DFT results

| formula | space group | case | theory | remark | result |
|---|---|---|---|---|---|
| one Sb atom on substrate-free graphene with a hexagonal six-atom vacancy whose 6 undercoordinated edge atoms are exchanged for O | - | - | r²SCAN+rVV10 | this method missed its lab check | E_bind at the most favourable binding site, free-atom reference, positive when bound 0.20 eV; transition-state energy for penetration relative to the free atom 1.10 eV; energy at the most stable site relative to bulk Sb 2.59 eV; E_f of the penetration transition state (μ_Sb = bulk Sb) 3.89 eV; ΔE_min (ref. adatom on pristine sheet) -0.03 eV; ΔE_TS for passing through the sheet (ref. adatom on pristine sheet) 1.27 eV |
| single Ti atom on freestanding monolayer h-BN with a tetravacancy (one N and its three nearest neighbours missing) | - | - | r²SCAN+rVV10 | this method missed its lab check | E_bind at the most favourable binding site, free-atom reference, positive when bound 11.71 eV; energy at the most stable site relative to bulk Ti -6.84 eV; ΔE_min (ref. adatom on pristine sheet) -10.88 eV |
| one Cr atom on free-standing monolayer 1H-WS2 with two neighbouring S vacancies in the upper face | - | - | HSE06+rVV10 on r²SCAN+rVV10 geometries | the same calculation in r2SCAN+rVV10 missed its lab check | E_bind at the most favourable binding site, free-atom reference, positive when bound 2.71 eV; transition-state energy for penetration relative to the free atom 1.80 eV; ΔE_min (ref. adatom on pristine sheet) -1.88 eV; ΔE_TS for passing through the sheet (ref. adatom on pristine sheet) 2.63 eV |
| cubic copper | Fm-3m | Cl_Cu-H_i pair, separated by 4.03 Å, 1 host atom adjacent to both, 6 Cu around H, 108-site supercell | r2SCAN | not checked against measurements | binding energy (positive for attraction) -0.037 eV |
| one W atom on free-standing monolayer 1H-MoS2 with O in place of one S of the upper face | - | - | rev-vdW-DF2 on r²SCAN+rVV10 geometries | the same calculation in r2SCAN+rVV10 missed its lab check; the atom pulls one of the sheet's from its place; a lower state that displaces an atom of the sheet isn't counted | E_bind at the most favourable binding site, free-atom reference, positive when bound 4.75 eV; ΔE_min (ref. adatom on pristine sheet) -2.62 eV |
| one ruthenium atom on an unsupported InSe monolayer with one selenium vacancy on the upper side | - | - | HSE06+rVV10 on r²SCAN+rVV10 geometries | the same calculation in r2SCAN+rVV10 missed its lab check | E_bind at the most favourable binding site, free-atom reference, positive when bound 6.00 eV; transition-state energy for penetration relative to the free atom -1.96 eV; ΔE_min (ref. adatom on pristine sheet) -4.69 eV; ΔE_TS for passing through the sheet (ref. adatom on pristine sheet) -0.65 eV |
| one Cd atom on unsupported monolayer h-BN with one missing N atom | - | - | r²SCAN+rVV10 | this method missed its lab check | E_bind at the most favourable binding site, free-atom reference, positive when bound 0.42 eV; transition-state energy for penetration relative to the free atom 4.25 eV; energy at the most stable site relative to bulk Cd 0.91 eV; E_f of the penetration transition state (μ_Cd = bulk Cd) 5.58 eV; ΔE_min (ref. adatom on pristine sheet) -0.25 eV; ΔE_TS for passing through the sheet (ref. adatom on pristine sheet) 4.42 eV |
| K adatom on freestanding 1H-MoS2 (monolayer) with one Mo atom substituted by Re | - | - | HSE06+rVV10 on r²SCAN+rVV10 geometries | the same calculation in r2SCAN+rVV10 missed its lab check | E_bind at the most favourable binding site, free-atom reference, positive when bound 2.19 eV; transition-state energy for penetration relative to the free atom 7.92 eV; ΔE_min (ref. adatom on pristine sheet) -0.28 eV; ΔE_TS for passing through the sheet (ref. adatom on pristine sheet) 9.84 eV |